{"compound": "dissociation of adsorbed C2H2 into 2 adsorbed CH on the Co/Si-terminated CoSi2(110) surface", "method": "harmonic transition-state theory on RPBE//rev-vdW-DF2", "lg(k_fwd/s⁻¹) at 200 °C": -5.6, "lg(k_fwd/s⁻¹) at 300 °C": -2.3, "lg(k_fwd/s⁻¹) at 400 °C": 0.1, "log10(k_rev/s⁻¹) at 300 °C, per site at unit coverages": -1.0, "log10 of the reactive sticking coefficient at 300 °C": -2.6}
{"compound": "Rh(cyclo[C(CH2)CHCHCHCH]) adsorbed on Rh(211) precovered with 5.6 O per nm²", "system": "1.07 nm² cell", "method": "optB88-vdW//rev-vdW-DF2", "remark": "the same calculation in rev-vdW-DF2 missed its lab check on clean surfaces; the search may have missed a lower arrangement of the layer", "E_form (ref. Rh(s), CH4(g), H2(g)) [eV]": 5.05}